Computed values

In-Ga-Zn oxide (amorphous, 2:3:1 metal atomic ratio), Ga atom (bonded to 5 O; 3.73 Å from the defect) at interstitial H (charge +1; as a hydroxyl; nearest metals Ga at 2.3 Å, Ga at 2.5 Å, Ga at 2.5 Å, Ga at 2.9 Å and Zn at 3.0 Å) by HSE06 on r2SCAN geometries (remark: such values missed their lab check; a learned potential made the glass; includes a lasting rearrangement of the glass) → ⁷¹Ga C_Q 14.8 MHz
In-Ga-Zn oxide (amorphous, 1:3:2 metal atomic ratio), Ga atom (bonded to 4 O; to 5 O without the defect; 2.00 Å from the defect) at an O vacancy (charge 0; the missing O was bonded to 1 In, 1 Ga and 2 Zn; nearest metals In at 1.5 Å, Zn at 1.8 Å, Ga at 2.0 Å, Zn at 2.5 Å and Ga at 3.6 Å) by DFT (r2SCAN) (remark: such values missed their lab check; a learned potential made the glass) → ⁷¹Ga C_Q 17.9 MHz, EFG asymmetry parameter η 0.50
amorphous In-Ga oxide (In:Ga = 2:1), Ga atom (bonded to 4 O at 1.83 to 1.85 Å), defect-free, quenched sample 4 by LAK on r2SCAN geometries (remark: such values missed their lab check; a learned potential made the glass) → ⁷¹Ga C_Q 13.9 MHz
amorphous form of Ga2O3, Ga atom (bonded to 4 O; 3.27 Å from the defect) at an O vacancy holding one H (charge +1; as H on metal; the missing O was bonded to 3 Ga; nearest metals Ga at 1.6 Å, Ga at 2.8 Å, Ga at 3.0 Å, Ga at 3.1 Å and Ga at 3.3 Å) by LAK on r2SCAN geometries (remark: such values missed their lab check; a learned potential made the glass) → ⁷¹Ga C_Q 13.1 MHz
amorphous Ga-Zn oxide (Ga:Zn = 1:1), Ga atom (bonded to 4 O; to 5 O without the defect; 3.44 Å from the defect) at an O vacancy holding one H (charge +1; as H on metal; the missing O was bonded to 1 Ga and 2 Zn; nearest metals Zn at 2.0 Å, Ga at 2.1 Å, Zn at 2.3 Å, Ga at 2.9 Å and Ga at 3.2 Å) by LAK on r2SCAN geometries (remark: such values missed their lab check; a learned potential made the glass) → ⁷¹Ga C_Q 18.5 MHz
amorphous In-Ga oxide (In:Ga = 1:5), Ga atom (bonded to 5 O; 3.28 Å from the defect) at an O vacancy with one H 2.8 Å away (charge -1; as H on metal; the missing O was bonded to 3 Ga; the metals nearest to the vacant site are Ga at 1.5 Å, Ga at 1.7 Å, Ga at 2.2 Å, Ga at 3.2 Å and Ga at 3.3 Å) by DFT (r2SCAN) (remark: such values missed their lab check; a learned potential made the glass; metals trap two of the electrons, and in HSE06 such forms are almost never as stable as charge +1) → ⁷¹Ga C_Q -15.5 MHz, EFG asymmetry parameter η 0.34
amorphous Ga-Zn-O with Ga:Zn = 2:1, Ga atom (bonded to 4 O; 2.51 Å from the defect) at interstitial H (charge -1; as H on metal; nearest metals Ga at 1.5 Å, Ga at 2.5 Å, Ga at 2.8 Å, Ga at 3.0 Å and Ga at 3.1 Å) by DFT (r2SCAN) (remark: such values missed their lab check; a learned potential made the glass; usually not the lowest form at this charge) → ⁷¹Ga C_Q -7.4 MHz, EFG asymmetry parameter η 0.89
amorphous In-Ga-Zn oxide (In:Ga:Zn = 3:1:1), Ga atom (with a share of the trapped electrons; neighbours O at 1.88, 1.90 and 1.96 Å; nearest metal In at 2.71 Å; 1.75 Å from the defect) at an O vacancy with one H 2.7 Å away (charge -1; as H on metal; the missing O was bonded to 2 In and 1 Ga; the metals nearest to the vacant site are In at 1.5 Å, Ga at 1.7 Å, In at 2.9 Å, Zn at 3.2 Å and In at 3.3 Å) by DFT (r2SCAN) (remark: such values missed their lab check; a learned potential made the glass; metals trap two of the electrons, and in HSE06 such forms are almost never as stable as charge +1; includes a lasting rearrangement of the glass) → ⁷¹Ga C_Q -10.1 MHz, EFG asymmetry parameter η 0.23
amorphous Ga-Zn-O with Ga:Zn = 5:1, Ga atom (bonded to 5 O; 3.42 Å from the defect) at interstitial H (charge -1; as a hydroxyl; nearest metals Ga at 2.3 Å, Zn at 2.4 Å, Ga at 2.6 Å, Ga at 3.1 Å and Zn at 3.2 Å) by HSE06 on r2SCAN geometries (remark: such values missed their lab check; a learned potential made the glass; metals trap two of the electrons) → ⁷¹Ga C_Q -27.7 MHz
amorphous Ga-Zn-O with Ga:Zn = 1:5, Ga atom (bonded to 4 O at 1.83 to 1.86 Å) (the higher in coupling of 2 such), pristine structure from quench run 4 by r2SCAN with semicore states (remark: such values missed their lab check; a learned potential made the glass) → ⁷¹Ga C_Q -15.1 MHz
amorphous In-Ga-Zn oxide (In:Ga:Zn = 3:2:1), Ga atom (bonded to 4 O; 3.38 Å from the defect) at interstitial H (charge +1; as a hydroxyl; nearest metals Ga at 2.5 Å, In at 2.7 Å, Zn at 2.8 Å, Ga at 3.1 Å and In at 3.1 Å) by DFT (r2SCAN) (remark: such values missed their lab check; a learned potential made the glass; includes a lasting rearrangement of the glass) → ⁷¹Ga C_Q -20.7 MHz, EFG asymmetry parameter η 0.82
amorphous Ga-Zn-O with Ga:Zn = 1:2, Ga atom (with a share of the trapped electrons; neighbours O at 1.88, 1.90 and 1.91 Å; nearest metal Zn at 2.42 Å; 4.68 Å from the defect) at interstitial H (charge -1; as a hydroxyl; nearest metals Ga at 2.5 Å, Zn at 2.6 Å, Zn at 2.7 Å, Zn at 2.8 Å and Ga at 2.8 Å) by LAK on r2SCAN geometries (remark: such values missed their lab check; a learned potential made the glass; metals trap two of the electrons, and in HSE06 such forms are almost never as stable as charge +1) → ⁷¹Ga C_Q -13.4 MHz, EFG asymmetry parameter η 0.54
InGaZnO4 quenched into the amorphous state at 3 K ps⁻¹, Ga atom (bonded to 5 O; 3.74 Å from the defect) at interstitial H (charge +1; as a hydroxyl; nearest metals In at 2.6 Å, In at 2.6 Å, In at 2.6 Å, Zn at 2.7 Å and Zn at 3.0 Å) by HSE06 on r2SCAN geometries (remark: such values missed their lab check; a learned potential made the glass) → ⁷¹Ga C_Q -16.2 MHz
amorphous In-Ga-O with In:Ga = 1:2, Ga atom (bonded to 4 O; to 5 O without the defect; 3.05 Å from the defect) at interstitial H (charge -1; as a hydroxyl; nearest metals In at 2.5 Å, In at 2.5 Å, In at 2.5 Å, Ga at 2.9 Å and Ga at 3.1 Å) by LAK on r2SCAN geometries (remark: such values missed their lab check; a learned potential made the glass; metals trap two of the electrons, and in HSE06 such forms are almost never as stable as charge +1; includes a lasting rearrangement of the glass) → ⁷¹Ga C_Q 19.5 MHz
In-Ga-Zn oxide (amorphous, 1:2:1 metal atomic ratio), Ga atom (bonded to 4 O at 1.85 to 1.91 Å), pristine structure from quench run 8 by LAK on r2SCAN geometries (remark: such values missed their lab check; a learned potential made the glass) → ⁷¹Ga C_Q -14.4 MHz
In-Ga-Zn oxide (amorphous, 1:4:1 metal atomic ratio), Ga atom (bonded to 4 O at 1.83 to 1.87 Å) (the 3rd highest in coupling of 3 such), pristine structure from quench run 6 by LAK on r2SCAN geometries (remark: such values missed their lab check; a learned potential made the glass) → ⁷¹Ga C_Q -18.5 MHz
In-Ga-Zn oxide (amorphous, 4:1:1 metal atomic ratio), Ga atom (with a share of the trapped electrons; neighbours O at 1.88, 1.88 and 1.90 Å; nearest metal In at 2.68 Å; 1.61 Å from the defect) at an O vacancy holding one H (charge -1; as H on metal; the missing O was bonded to 1 In and 2 Ga; nearest metals Ga at 1.6 Å, In at 1.7 Å, Ga at 2.1 Å, In at 3.5 Å and In at 3.6 Å) by LAK on r2SCAN geometries (remark: such values missed their lab check; a learned potential made the glass; it may ionize in a larger cell; metals trap two of the electrons, and in HSE06 such forms are almost never as stable as charge +1; the sign means little, as η is near 1) → ⁷¹Ga C_Q 11.9 MHz, EFG asymmetry parameter η 0.98
In-Ga-Zn oxide (amorphous, 2:1:3 metal atomic ratio), Ga atom (bonded to 4 O; 2.45 Å from the defect) at an O vacancy holding one H (charge -1; as H on metal; the missing O was bonded to 2 In and 1 Ga; nearest metals In at 1.9 Å, Ga at 1.9 Å, In at 2.4 Å, Zn at 2.6 Å and Zn at 3.3 Å) by LAK on r2SCAN geometries (remark: such values missed their lab check; a learned potential made the glass; it may ionize in a larger cell; metals trap two of the electrons, and in HSE06 such forms are almost never as stable as charge +1) → ⁷¹Ga C_Q 14.4 MHz
amorphous In-Ga-Zn oxide (In:Ga:Zn = 1:3:6), Ga atom (bonded to 4 O at 1.83 to 1.89 Å), defect-free, quenched sample 7 by LAK on r2SCAN geometries (remark: such values missed their lab check; a learned potential made the glass) → ⁷¹Ga C_Q 8.4 MHz